Calculated properties

Compound & Space group & Method & Remark & Total-energy difference E − E_Cm [meV atom⁻¹] \\
\hline
zinc metasilicate & Pnma & DFT (PBE) & doubtful: it includes the strain energy of another functional's geometry & -48.05 \\